Simulation summary

[r2SCAN] low-density a-InGaZnO₄ (ρ = 5.53 g/cm³), Ga atom (bonded to 4 O; 3.66 Å from the defect) at interstitial H (charge -1; as a hydroxyl; nearest metals In at 2.6 Å, Ga at 2.6 Å, Ga at 3.1 Å, In at 3.3 Å and Ga at 3.4 Å) (remark: not checked against measurements; a learned potential made the glass; metals trap two of the electrons, and in HSE06 such forms are almost never as stable as charge +1; without the cell's charged background, about 0.2 eV higher per unit of positive charge; with the core hole its sign may differ): initial-state chemical shift of the Ga 1s binding energy from its mean in the defect-free film = 0.33 eV, initial-state Ga 1s core-level binding energy shift relative to the same atom in the defect-free structure = -0.01 eV